Simulation summary

Q: What does DFT (r2SCAN) give for Be on Si's site next to vanadium (V, which isn't a vacancy) on Si's site in 4H-SiC (P63mc) (4H polytype, charge -1, on the Si site with 4 C at 1.88 to 1.89 Å and the Si site with 4 C at 1.89 to 1.90 Å, atom: V with 4 C at 1.83 to 1.99 Å, part of the defect)?
A: The ground-state Bader charge of V is 1.62 e.

Q: What does DFT (r2SCAN) give for vanadium hopping between interstitial positions in molybdenum monocarbide (P-6m2, hexagonal)?
A: The q_Bader(V) at the transition state is 0.78 e, the transition-state vanadium magnetic moment is 0 μB, the saddle-point relaxation volume is 15.0 Å^3, the d_min(V-Mo) at the TS is 2.16 Å and the d_min(V-C) at the TS is 2.19 Å.

Task: estimate the DFT (r2SCAN) result for one extra V atom in TiAlN2 (I4_1/amd, tetragonal) (ordered alloy, replacing one Al, which is displaced (kick-out)).
Answer: partial charge on vanadium from Bader analysis 1.16 e, atomic magnetic moment of vanadium 0.38 μB, trace of the relaxation volume tensor 20.6 Å^3, minimum V-N distance 1.95 Å, minimum V-Al distance 2.22 Å and minimum V-Ti distance 2.38 Å

Task: estimate the DFT (r2SCAN) result for vanadium diffusing by the vacancy mechanism in niobium diboride (P6/mmm, hexagonal) (Nb-site substitutional–vacancy pair, vacancy also on the Nb site).
Answer: q_Bader(V) at the transition state 1.13 e, transition-state vanadium magnetic moment 0 μB, saddle-point relaxation volume -0.8 Å^3, d_min(V-B) at the TS 2.23 Å and d_min(V-Nb) at the TS 2.49 Å

Q: What does DFT (r2SCAN) give for vanadium substituting for Mo in dimolybdenum carbide (Pbcn, orthorhombic)?
A: The partial charge on vanadium from Bader analysis is 1.19 e, the atomic magnetic moment of vanadium is 0 μB, the trace of the relaxation volume tensor is -2.4 Å^3 and the minimum V-C distance is 2.03 Å.

Task: estimate the DFT (r2SCAN) result for vanadium hopping between interstitial positions in titanium carbide (Fm-3m, cubic).
Answer: Bader charge on V in the most stable configuration 1.13 e, magnetic moment of V in the lowest-energy state 0 μB, defect-induced volume change upon relaxation, lowest-energy state 21.6 Å^3, minimum V-C distance in the ground state 1.87 Å and minimum V-Ti distance in the ground state 2.27 Å